Q: What does r2SCAN+rVV10 give for antipolar orthorhombic (Pbca) ZrO2 doped with 3.12 cat.% Ca, charge-compensated by oxygen vacancies on 1.56% of the O sites (film constrained in plane to the (111) net of the polar phase, biaxially strained by -2%, own lowest-energy orientation, alloy modeled by one Zr31CaO63 SQS)?
A: The ECN of Ca is 5.9, the mean bond length at Ca sites is 2.286 Å, the ECN of Zr is 6.7, the mean bond length at Zr sites is 2.133 Å, the ECN of O is 3.4 and the mean bond length at O sites is 2.134 Å.

Task: estimate the rev-vdW-DF2 result for the reaction Ti(CH3CH(CH3)O)N* + H* → TiN* + CH3CH(CH3)OH* on N/Ti-terminated TiN(100) (remark: this method missed its lab check; the saddle is only one stage's, and another may be higher; DFT didn't follow the whole path).
Answer: activation barrier with respect to the separately adsorbed reactants 1.81 eV

Task: estimate the HSE06 on r2SCAN+rVV10 geometries result for gadolinium replacing hafnium paired with a vacancy of oxygen at the 180-degree domain wall on (010) in polar orthorhombic (Pca21) HfO2 (sign change of the tetragonal order parameter at a locally Pbca wall, polar sheets in register, charge +1 defect at (x, y, z) = (0, 0, 0) and (0.25, -0.25, -0.25) of the nonpolar parent cell, 3-fold O site, one such defect every 53 Å² of wall, O crosses the metal plane during wall migration) (remark: not checked against measurements).
Answer: energy barrier for moving the defect-free domain wall over the same wall area 0.930 eV

Task: estimate the r2SCAN result for P42/nmc-phase Hf0.5Zr0.5O2 whose cation sites are 6.25% La and whose O sites are 1.56% vacant, the vacancies compensating the dopant (film constrained in plane to the (111) net of the polar phase, biaxially strained by -3%, own lowest-energy orientation, alloy modeled by one Hf15Zr15La2O63 SQS) (remark: not checked against measurements; the tetragonal cell is distorted, and is tetragonal only on average).
Answer: ε∞ (mean) 4.66

Q: What does harmonic transition-state theory on RPBE//rev-vdW-DF2 give for CH3C(CH3)N(a) → CH3C(CH2)N(a) + H(a) on the Si-terminated (111) face of CoSi2?
A: The lg(k_fwd/s⁻¹) at 200 °C is -4.1, the lg(k_fwd/s⁻¹) at 300 °C is -1.3, the lg(k_fwd/s⁻¹) at 400 °C is 0.7 and the base-10 logarithm of the per-site reverse rate constant in s⁻¹ at 300 °C and unit coverages is 1.0.

Q: What does optB88-vdW//rev-vdW-DF2 give for decomposition of adsorbed CH2C to adsorbed CH2 and adsorbed atomic carbon on Si-terminated Mo5Si3(110) (remark: not checked against measurements)?
A: The reaction energy with each species adsorbed separately is 0.78 eV.

Q: What does transition-state theory on optB88-vdW//r2SCAN+rVV10 give for the reaction Mo(MeCp)(CO)2(NO) → Mo(MeCp)(CO)(NO)* + CO (Mo(MeCp)(CO)2(NO) = dicarbonyl(methylcyclopentadienyl)(nitrosyl)molybdenum) on amorphous SiO2 with 4.1 OH per nm² (1.45 nm² cell, gas at 10 Pa) (remark: r2SCAN+rVV10 missed its lab check on sticking probabilities; a lower path may exist; one patch of a glass that a learned potential made; the slab has a lower form; with estimated vibrations)?
A: The log10 of the net turnover frequency in s⁻¹ at 150 °C, neglecting competing reactions is -11.1, the log10 of the net turnover frequency in s⁻¹ at 250 °C, neglecting competing reactions is -8.9, the log10 of the net turnover frequency in s⁻¹ at 350 °C, neglecting competing reactions is -7.7 and the log10 of the net turnover frequency in s⁻¹ at 450 °C, neglecting competing reactions is -6.9.

Task: estimate the RPBE on rescaled r2SCAN geometries result for a free-standing 0.97 nm diameter [110] nanowire of Ir in Fm-3m (14 atoms per repeat, 300 K, current along the wire) (remark: not checked against measurements; functionals differ widely on its moments).
Answer: G_ball (ΔEF = -0.2 eV) 16.2 G₀, G_ball (ΔEF = -0.1 eV) 17.8 G₀, G_ball (ΔEF = +0.1 eV) 17.4 G₀ and G_ball (ΔEF = +0.2 eV) 15.8 G₀

Q: What does harmonic transition-state theory on r2SCAN+rVV10//rev-vdW-DF2 give for the reaction MoO((CH3)3CN)* → MoO* + (CH3)3CN* on Mo(111) (remark: the same calculation in rev-vdW-DF2 missed its lab check on barriers)?
A: The lg(k_fwd/s⁻¹) at 200 °C is -1.0, the lg(k_fwd/s⁻¹) at 300 °C is 1.4, the lg(k_fwd/s⁻¹) at 400 °C is 3.1 and the base-10 logarithm of the per-site reverse rate constant in s⁻¹ at 300 °C and unit coverages is 7.8.

Task: estimate the LAK on r2SCAN geometries result for an O atom (bonded to 1 In, 1 Ga and 2 Zn at 1.85 to 2.25 Å) in InGaZnO4 (amorphous) (pristine, quenched model 5) (remark: such values missed their lab check; a learned potential made the glass).
Answer: C_Q(¹⁷O) -2.39 MHz

Q: What does scalar-relativistic r2SCAN give for an isolated neutral N–Mo atom pair (ΔE = E_pair − ΣE_atom, lowest electronic state identified) (remark: not checked against measurements)?
A: The interaction energy at a separation of 0.15 Å is 9687.2 eV, the interaction energy at a separation of 0.2 Å is 5701.8 eV, the interaction energy at a separation of 0.25 Å is 3624.8 eV, the interaction energy at a separation of 0.3 Å is 2381.4 eV, the interaction energy at a separation of 0.35 Å is 1618.0 eV and the interaction energy at a separation of 0.4 Å is 1136.8 eV.

Task: estimate the RPBE//r2SCAN+rVV10 result for the reaction NH3(g) → NH2* + H* (dissociative adsorption) at two neighbouring atoms of a step's edge (bare Si and bare Si) on 4H-SiC(000-1) with single-bilayer steps and hydrogen passivation everywhere but the reaction site (lateral cell area of 2.62 nm²) (remark: r2SCAN+rVV10 missed its lab check on barriers; a spin crossing wasn't calculated; a structure isn't fully relaxed; its electronic state is in doubt).
Answer: energy of the transition state above the separated reactants -0.59 eV

Q: What does B2GP-PLYP-D3(BJ)//ωB97X-D3(BJ) give for the fragmentation of gaseous Al(OH2) into Al⁻ and H2O upon electron attachment (remark: not checked against measurements; a structure keeps a stray imaginary mode; the neutral has a lower form)?
A: The thermochemical onset at 0 K is 0.00 eV.

Task: estimate the harmonic transition-state theory on rev-vdW-DF2 result for the reaction Ta(CH3O)5* + H* → Ta(CH3O)4* + CH3OH* on Si-terminated TaSi2(10-12) (remark: this method missed its lab check on barriers; the saddle is only one stage's, and another may be higher; DFT didn't follow the whole path).
Answer: log10(kf/s⁻¹) at 200 °C, per site at unit coverages -4.1, log10(kf/s⁻¹) at 300 °C, per site at unit coverages -1.2, log10(kf/s⁻¹) at 400 °C, per site at unit coverages 0.9 and base-10 logarithm of the per-site reverse rate constant in s⁻¹ at 300 °C and unit coverages 0.2

Task: estimate the DD-r2SCAN result for the point defect Si_{N} in β-Si3N4 (N site, CN = 3 (Si), d_avg = 1.73 Å, M = 1 μB (q = 0), 0 μB (q = -1), metastable at q = -1) (remark: one charge is never the lowest (negative U); such values missed their lab check).
Answer: E(q = 0, Req of q = -1) − E(q = 0, Req of q = 0) 0.73 eV, Huang–Rhys factor for lattice relaxation after the charge-state change -1 → 0, evaluated in charge state 0 8.9, effective vibrational energy ħΩ of the charge 0 state along the 0/-1 configuration coordinate 72 meV, E(q = -1, Req of q = 0) − E(q = -1, Req of q = -1) 0.74 eV, Huang–Rhys factor for lattice relaxation after the charge-state change 0 → -1, evaluated in charge state -1 9.0 and effective vibrational energy ħΩ of the charge -1 state along the 0/-1 configuration coordinate 73 meV

Task: estimate the harmonic transition-state theory on r2SCAN+rVV10//rev-vdW-DF2 result for SiHOC(CF3)(CHC(CF3)(O))(ads) → SiOC(CF3)(CHC(CF3)(O))(ads) + H(ads) on Ru(0001) (remark: the same calculation in rev-vdW-DF2 missed its lab check on barriers).
Answer: lg(k_fwd/s⁻¹) at 200 °C 13.0, lg(k_fwd/s⁻¹) at 300 °C 13.1, lg(k_fwd/s⁻¹) at 400 °C 13.1 and base-10 logarithm of the per-site reverse rate constant in s⁻¹ at 300 °C and unit coverages 9.7

Task: estimate the harmonic transition-state theory on rev-vdW-DF2 result for the reaction CH3C(O)CHC(CH2)O* → CH2C(O)CHC(CH2)O* + H* on Co(0001) (remark: this method missed its lab check on barriers).
Answer: lg(k_fwd/s⁻¹) at 200 °C 6.0, lg(k_fwd/s⁻¹) at 300 °C 7.2, lg(k_fwd/s⁻¹) at 400 °C 8.1 and base-10 logarithm of the per-site reverse rate constant in s⁻¹ at 300 °C and unit coverages 5.6

Q: What does r2SCAN on r2SCAN+rVV10 geometries give for the (11-20)-oriented 180° domain wall in Al0.583Sc0.208Y0.208N with the wurtzite structure (a-plane (armchair) inversion domain boundary, one random occupation of 240 lattice sites) (remark: not checked against measurements)?
A: The domain wall formation energy per unit area is 175 mJ/m² and the average domain wall migration barrier per unit area for a one-step advance of a flat wall is 135 mJ/m².

Task: estimate the transition-state theory on r2SCAN+rVV10 result for the reaction Si-C + HF → Si-F + H-C of one molecule with one Si-C bond in amorphous organosilicate dielectric (SiCOH) with a CH2 bridge fraction of 0.25 (model composition Si32C16O48H32) (scission of a representative 1.85 Å bond, with 2 O and 2 C around the attacked silicon and 2 H and 2 Si around the leaving carbon, whose other bonds lie 105°, 109° and 118° from it) (remark: not checked against measurements; the glass is a bond-switching model; may be several orders of magnitude too high; no tunnelling or back reaction).
Answer: log₁₀ k (k in s⁻¹, from the reactant complex, 25 °C) -20.8 and log10 of the reaction rate per bond in s⁻¹ at 25 °C, in equilibrium with the gas at 1 bar -20.8

Q: What does a collision-limit estimate on ωB97M(2)//PBE0-D3(BJ) give for the gas-phase reaction InCl(NMe2)2 → InCl(NMe2) + NMe2 (remark: not checked against measurements; a structure keeps a stray imaginary mode)?
A: The common logarithm of an upper bound on the high-pressure-limit rate constant in s⁻¹ at 200 °C is -4.8, the common logarithm of an upper bound on the high-pressure-limit rate constant in s⁻¹ at 300 °C is -0.3 and the common logarithm of an upper bound on the high-pressure-limit rate constant in s⁻¹ at 400 °C is 2.8.

Task: estimate the RPBE result for the point defect Al_{i} in HfAl in Cmcm (remark: the same calculation in r2SCAN missed its lab check on diffusion in compounds).
Answer: Em (∥ a) 0.24 eV, Ea for diffusion ∥ a, including the formation energy, stoichiometric material at 300 °C 3.29 eV, migration barrier along b 1.41 eV, b-axis diffusion activation energy, E_f + Em, stoichiometric crystal at 300 °C 4.46 eV, migration barrier along c 1.34 eV and activation energy for diffusion along c (formation + migration), stoichiometric crystal at 300 °C 4.40 eV

Q: What does B3LYP-D4/C-PCM give for the first intermediate in the aqueous cleavage of the Si-F bond of Si(OH)F2-F by acid hydrolysis with H3O⁺ (3 further explicit waters, etchant at 1 mol/L, associative path; at this point: adduct)?
A: The Si–F_LG distance (LG: leaving group) is 1.658 Å.

Task: estimate the r2SCAN result for an O atom (bonded to 2 In, 1 Ga and 1 Zn at 1.97 to 2.18 Å) in amorphous indium gallium zinc oxide with an atomic ratio of In:Ga:Zn = 2:1:2 (pristine, quenched model 3) (remark: such values missed their lab check; a learned potential made the glass; the sign means little, as η is near 1).
Answer: C_Q(¹⁷O) 2.07 MHz and η (EFG) 1

Q: What does ωB97M-V without VV10//ωB97X-D3(BJ) give for gaseous Co(CO)2(NO)(OH2) (name: aquadicarbonyl(nitrosyl)cobalt) (remark: spin-contaminated)?
A: The net dipole moment is 4.07 D.